Calculations on ZrTiSi2 (space group Pmn2_1, no. 31) with DFT (PBE) yield a near-Fermi-level density of states (DOS, window half-width ≈ 0.2 eV) of 0.290 states/eV per atom.